Calculated properties

Within r2SCAN on r2SCAN+rVV10 geometries, a C atom (in CO2; bonded to 2 O, and to C of the surface) of reacted CO2 (turned into C2H3O2 (with CH3 from the slab, on Si)) on (101)-oriented α-cristobalite SiO2 with 4.9 × 10¹⁴ surface Si-CH3 groups/cm² (surface coverage 0.61 nm⁻²) (remark: other products may be lower; less sure, as electrons probably drifted into a level that the hole pulls down) is found to have a Bader charge of C (with the core hole, counting its charge) of 0.48 e and an adsorbate's gain of Bader electrons with the core hole (which overstates the charge transfer) of 0.68.